Computed values

| crystal | space group | functional | result |
|---|---|---|---|
| HfNi$_2$Ga$_5$ | I4/mmm | r²SCAN | Ga 4p PDOS per atom integrated over occupied states 2.2; DOS-weighted average of E − E$_F$ over occupied Ga 4p states -4.42 eV |
| SrScO(AsO$_4$) | C2/c | r²SCAN | Sc 3d PDOS per atom integrated over occupied states 1.2; centre of gravity of the occupied Sc 3d states with respect to the top of the valence band -2.39 eV; As 4s PDOS per atom integrated over occupied states 0.5; centre of gravity of the occupied As 4s states with respect to the top of the valence band -8.95 eV; As 4p PDOS per atom integrated over occupied states 1.2; centre of gravity of the occupied As 4p states with respect to the top of the valence band -5.44 eV |
| Yb$_2$PtGe$_6$ | Amm2 | r²SCAN | Yb 5d PDOS per atom integrated over occupied states 2.0; DOS-weighted average of E − E$_F$ over occupied Yb 5d states -3.95 eV; Yb 4f PDOS per atom integrated over occupied states 13.7; DOS-weighted average of E − E$_F$ over occupied Yb 4f states -0.35 eV; Pt 5d PDOS per atom integrated over occupied states 8.9; DOS-weighted average of E − E$_F$ over occupied Pt 5d states -4.25 eV |
| LiNiU2S5 | Cmc21 | r²SCAN | Ni 3d PDOS per atom integrated over occupied states 8.6; DOS-weighted average of E − E$_F$ over occupied Ni 3d states -2.30 eV; U 6d PDOS per atom integrated over occupied states 2.3; U 5f PDOS per atom integrated over occupied states 2.9; DOS-weighted average of E − E$_F$ over occupied U 5f states -0.86 eV; S 3p PDOS per atom integrated over occupied states 4.5 |
| BaSrPdPt | Amm2 | r²SCAN | Ba 5p PDOS per atom integrated over occupied states 6.0; DOS-weighted average of E − E$_F$ over occupied Ba 5p states -13.33 eV; Pd 4d PDOS per atom integrated over occupied states 9.7; DOS-weighted average of E − E$_F$ over occupied Pd 4d states -2.29 eV; Pt 5d PDOS per atom integrated over occupied states 9.5; DOS-weighted average of E − E$_F$ over occupied Pt 5d states -2.28 eV |
| Ru$_2$Si | Cm | r²SCAN | Ru 4d PDOS per atom integrated over occupied states 7.3; DOS-weighted average of E − E$_F$ over occupied Ru 4d states -3.05 eV; Si 3p PDOS per atom integrated over occupied states 2.6; DOS-weighted average of E − E$_F$ over occupied Si 3p states -4.65 eV |
| K$_2$NiH$_6$ | Fm$\bar{3}$m | r²SCAN | K 3p PDOS per atom integrated over occupied states 6.0; centre of gravity of the occupied K 3p states with respect to the top of the valence band -11.53 eV; Ni 3d PDOS per atom integrated over occupied states 8.7; centre of gravity of the occupied Ni 3d states with respect to the top of the valence band -0.59 eV; H 1s PDOS per atom integrated over occupied states 1.3; centre of gravity of the occupied H 1s states with respect to the top of the valence band -1.08 eV |
| ordered Ba$_{0.5}$Sr$_{0.5}$AmO$_3$ | P2$_1$/m | r²SCAN | Ba 5p PDOS per atom integrated over occupied states 5.9; centre of gravity of the occupied Ba 5p states with respect to the top of the valence band -11.95 eV; Am 6d PDOS per atom integrated over occupied states 1.4; centre of gravity of the occupied Am 6d states with respect to the top of the valence band -3.78 eV; Am 5f PDOS per atom integrated over occupied states 5.9; centre of gravity of the occupied Am 5f states with respect to the top of the valence band -1.32 eV |
| La$_6$Al$_2$SiSe$_{14}$ | P3 | r2SCAN+rVV10 | La 5d PDOS per atom integrated over occupied states 1.8; La 4f PDOS per atom integrated over occupied states 0.2; centre of gravity of the occupied La 4f states with respect to the top of the valence band -1.42 eV; Al 3p PDOS per atom integrated over occupied states 1.7; Si 3p PDOS per atom integrated over occupied states 2.3; Se 4p PDOS per atom integrated over occupied states 4.6 |
| RaInIO6 | P312 | r²SCAN | In 5s PDOS per atom integrated over occupied states 0.6; centre of gravity of the occupied In 5s states with respect to the top of the valence band -4.79 eV; In 5p PDOS per atom integrated over occupied states 0.7; centre of gravity of the occupied In 5p states with respect to the top of the valence band -3.24 eV; I 5p PDOS per atom integrated over occupied states 1.4; centre of gravity of the occupied I 5p states with respect to the top of the valence band -5.55 eV |
| La$_5$Ru$_2$Ir | I4/mcm | r²SCAN | Ir 5d PDOS per atom integrated over occupied states 8.1; DOS-weighted average of E − E$_F$ over occupied Ir 5d states -2.08 eV |
| C$_{20}$H$_{36}$N$_6$NiS$_2$ | P$\bar{1}$ | r2SCAN+rVV10 | N 2p PDOS per atom integrated over occupied states 3.7; centre of gravity of the occupied N 2p states with respect to the top of the valence band -4.64 eV; H 1s PDOS per atom integrated over occupied states 0.6; centre of gravity of the occupied H 1s states with respect to the top of the valence band -5.23 eV; Ni 3d PDOS per atom integrated over occupied states 8.6; centre of gravity of the occupied Ni 3d states with respect to the top of the valence band -0.90 eV |
| HoNi5Ge3 | Pnma | r²SCAN | Ho 5d PDOS per atom integrated over occupied states 2.3; DOS-weighted average of E − E$_F$ over occupied Ho 5d states -3.18 eV; Ni 3d PDOS per atom integrated over occupied states 8.9; DOS-weighted average of E − E$_F$ over occupied Ni 3d states -2.14 eV; Ge 4s PDOS per atom integrated over occupied states 1.4; DOS-weighted average of E − E$_F$ over occupied Ge 4s states -9.66 eV |
| Tl$_2$USnTe$_4$ | P2/m | r2SCAN+rVV10 | Sn 5s PDOS per atom integrated over occupied states 1.9; centre of gravity of the occupied Sn 5s states with respect to the top of the valence band -5.77 eV; Sn 5p PDOS per atom integrated over occupied states 1.9; Te 5s PDOS per atom integrated over occupied states 1.7; centre of gravity of the occupied Te 5s states with respect to the top of the valence band -10.95 eV; Te 5p PDOS per atom integrated over occupied states 4.3 |
| riotintoite (Al(SO$_4$)(OH)·3H$_2$O) | - | r2SCAN+rVV10 | O 2p PDOS per atom integrated over occupied states 5.0; centre of gravity of the occupied O 2p states with respect to the top of the valence band -3.22 eV |
| Ti$_2$NbFe$_5$B$_2$ | P4/mbm | r²SCAN | B 2p PDOS per atom integrated over occupied states 2.7; DOS-weighted average of E − E$_F$ over occupied B 2p states -3.99 eV |
| NaAg$_2$ScBr$_6$ | R3 | r2SCAN+rVV10 | Ag 4d PDOS per atom integrated over occupied states 9.9; centre of gravity of the occupied Ag 4d states with respect to the top of the valence band -2.16 eV; Sc 3d PDOS per atom integrated over occupied states 1.5; Br 4p PDOS per atom integrated over occupied states 5.5; centre of gravity of the occupied Br 4p states with respect to the top of the valence band -2.50 eV |
| YGeSbO5 | Pbca | r²SCAN | Y 4d PDOS per atom integrated over occupied states 1.1; centre of gravity of the occupied Y 4d states with respect to the top of the valence band -3.43 eV; Ge 4s PDOS per atom integrated over occupied states 0.5; centre of gravity of the occupied Ge 4s states with respect to the top of the valence band -7.50 eV; Ge 4p PDOS per atom integrated over occupied states 1.0; centre of gravity of the occupied Ge 4p states with respect to the top of the valence band -4.54 eV |
| Ca$_5$ScMg$_6$ | Immm | r²SCAN | Sc 3d PDOS per atom integrated over occupied states 2.1; DOS-weighted average of E − E$_F$ over occupied Sc 3d states -0.77 eV |
| Y$_2$Pd$_4$Pt$_2$B | I4/mmm | r²SCAN | Y 4d PDOS per atom integrated over occupied states 1.9; DOS-weighted average of E − E$_F$ over occupied Y 4d states -3.84 eV; Pd 4d PDOS per atom integrated over occupied states 9.3; DOS-weighted average of E − E$_F$ over occupied Pd 4d states -3.76 eV; Pt 5d PDOS per atom integrated over occupied states 8.9; DOS-weighted average of E − E$_F$ over occupied Pt 5d states -4.04 eV |
| thiospinel Co$_2$FeS$_4$ | - | r²SCAN | Co 3d PDOS per atom integrated over occupied states 7.7; centre of gravity of the occupied Co 3d states with respect to the top of the valence band -2.19 eV; Fe 3d PDOS per atom integrated over occupied states 6.4; centre of gravity of the occupied Fe 3d states with respect to the top of the valence band -3.17 eV; S 3p PDOS per atom integrated over occupied states 4.6; centre of gravity of the occupied S 3p states with respect to the top of the valence band -4.37 eV |
| RbCrSnTe$_3$ | P2$_1$/m | r2SCAN+rVV10 | Rb 4p PDOS per atom integrated over occupied states 6.0; centre of gravity of the occupied Rb 4p states with respect to the top of the valence band -12.30 eV; Cr 3d PDOS per atom integrated over occupied states 4.8; centre of gravity of the occupied Cr 3d states with respect to the top of the valence band -2.44 eV; Sn 5s PDOS per atom integrated over occupied states 1.6; centre of gravity of the occupied Sn 5s states with respect to the top of the valence band -7.02 eV |
| LiCr(PO$_4$)F | P$\bar{1}$ | r2SCAN+U | F 2p PDOS per atom integrated over occupied states 5.6; centre of gravity of the occupied F 2p states with respect to the top of the valence band -5.41 eV |
| Ti$_2$Ni$_2$Sn | P4/mbm | r²SCAN | Ti 3d PDOS per atom integrated over occupied states 3.0; DOS-weighted average of E − E$_F$ over occupied Ti 3d states -2.27 eV; Ni 3d PDOS per atom integrated over occupied states 8.8; DOS-weighted average of E − E$_F$ over occupied Ni 3d states -2.49 eV; Sn 5s PDOS per atom integrated over occupied states 1.4; DOS-weighted average of E − E$_F$ over occupied Sn 5s states -8.58 eV |